First-principles data

1. aluminum telluride Al$_{2}$Te$_{5}$ (C2/m): r2SCAN+rVV10 barrier to sliding 3.09 meV/Å², barrier to sliding, at the harder gap if there are two 3.09 meV/Å²
2. HgTa2S4 (P1): r2SCAN+rVV10 barrier to sliding 0.27 meV/Å², barrier to sliding, at the harder gap if there are two 0.27 meV/Å²
3. scandium gallium sulfide ScGaS$_{3}$ (P31c): r2SCAN+rVV10 barrier to sliding 0.44 meV/Å²
4. Zr$_{2}$TeI$_{2}$ (P-62c): rev-vdW-DF2 barrier to sliding 0.26 meV/Å², barrier to sliding, at the harder gap if there are two 0.26 meV/Å²
5. tantalum tungsten sulfide Ta$_{3}$WS$_{8}$ (Ama2): r2SCAN+rVV10 barrier to sliding 0.13 meV/Å², barrier to sliding, at the harder gap if there are two 0.13 meV/Å²
6. TaHS$_{2}$ (P3m1): r2SCAN+rVV10 barrier to sliding 2.49 meV/Å², barrier to sliding, at the harder gap if there are two 2.49 meV/Å²
7. Bi$_{3}$SbTe$_{6}$ (R-3m): r2SCAN+rVV10 barrier to sliding 2.89 meV/Å², barrier to sliding, at the harder gap if there are two 2.89 meV/Å²
8. molybdenum telluride MoTe$_{2}$ (P-62c): vdW-DF-cx barrier to sliding 0.53 meV/Å², barrier to sliding, at the harder gap if there are two 0.53 meV/Å²
9. Na$_{2}$Ir(OH)$_{6}$ (P-1): r2SCAN+rVV10 barrier to sliding 16.46 meV/Å², barrier to sliding, at the harder gap if there are two 16.46 meV/Å²
10. Sr2N (P63mc): r2SCAN+rVV10 barrier to sliding 0.28 meV/Å², barrier to sliding, at the harder gap if there are two 0.28 meV/Å²